amorphous In-Ga-Zn oxide (In:Ga:Zn = 10:1:1), O atom (bonded to 3 In; to 4 In without the defect; 2.44 Å from the defect) at an O vacancy (charge +2; the missing O was bonded to 3 In; nearest metals In at 1.8 Å, In at 2.4 Å, In at 2.5 Å, In at 3.2 Å and In at 3.3 Å) by HSE06 on r2SCAN geometries (remark: such values missed their lab check; a learned potential made the glass) -> quadrupole coupling C_Q of ¹⁷O 5.05 MHz
amorphous In-Ga-Zn-O (In:Ga:Zn = 1:4:1), O atom (bonded to 2 Ga and 1 Zn; 3.78 Å from the defect) at interstitial H (charge -1; as H on metal; nearest metals In at 1.9 Å, In at 2.1 Å, Ga at 2.8 Å, In at 3.0 Å and Ga at 3.0 Å) by r²SCAN (remark: such values missed their lab check; a learned potential made the glass; usually not the lowest form at this charge) -> quadrupole coupling C_Q of ¹⁷O 3.99 MHz, field-gradient asymmetry η 0.75